Calculations on the removal of one surface atom as SiF2(g) on Si(110), with one H on each top Si atom, after replacing 9.6 H per nm² by F (1.25 nm² cell) with r2SCAN+rVV10 (remark: not checked against measurements; an upper bound) yield a ΔE_removal at the most favorable site found, with any ligands drawn from the surface of 3.64 eV.